Computed values

| Crystal | Space group | Method | Result |
|---|---|---|---|
| Ag2 Ni1 Pd4 | Cmmm, #65 | DFT-r2SCAN | magnetic polarization J 0.19 T; spin polarization ratio at the Fermi level -39 % |
| F3 Rb1 Yb1 | Pm-3m, #221 | DFT-r2SCAN | magnetic polarization J 0.013 T; spin polarization ratio at the Fermi level -92 % |
| Cl6 Cs1 Re1 | C2/c, #15 | r2SCAN+rVV10 | magnetic polarization J 0.11 T; spin polarization ratio at the Fermi level 100 % |
| Gd2 Ir1 Li1 O6 | P21/c, #14 | DFT-r2SCAN | magnetic polarization J 1.21 T; spin polarization ratio at the Fermi level 100 % |
| Al2 Ni3 Pt3 | Pmmm, #47 | DFT-r2SCAN | magnetic polarization J 0.20 T; spin polarization ratio at the Fermi level -52 % |
| Ni3 Pt4 Rh2 | C2/m, #12 | DFT-r2SCAN | magnetic polarization J 0.55 T; spin polarization ratio at the Fermi level -28 % |
| BaZnAl | P-6m2 | DFT-r2SCAN | magnetic polarization J 0.022 T; spin polarization ratio at the Fermi level -38 % |
| Cr3 Cu1 O8 | C2/m, #12 | r2SCAN+U | magnetic polarization J 0.24 T |
| Co4 Ni2 Pd3 | C2/m, #12 | DFT-r2SCAN | magnetic polarization J 1.07 T; spin polarization ratio at the Fermi level -68 % |
| Al2 O8 Sc1 Sr3 | C2/c, #15 | DFT-r2SCAN | magnetic polarization J 0.060 T |
| H5 Pu1 Rh1 | Immm, #71 | DFT-r2SCAN | magnetic polarization J 0.94 T; spin polarization ratio at the Fermi level 83 % |
| AgMgCr4Se8 | F-43m | DFT-r2SCAN | magnetic polarization J 0.43 T; spin polarization ratio at the Fermi level 61 % |
| Fe1 Nb4 P1 | P4/mcc, #124 | DFT-r2SCAN | magnetic polarization J 0.16 T; spin polarization ratio at the Fermi level -1 % |
| Cl2 Eu1 F12 Ra6 | P-6, #174 | DFT-r2SCAN | magnetic polarization J 0.19 T |
| Au6 Ba12 Ca1 | Im-3, #204 | DFT-r2SCAN | magnetic polarization J 0.009 T; spin polarization ratio at the Fermi level -13 % |
| Al1 Sc3 | P63/mmc, #194 | DFT-r2SCAN | magnetic polarization J 0.22 T; spin polarization ratio at the Fermi level 51 % |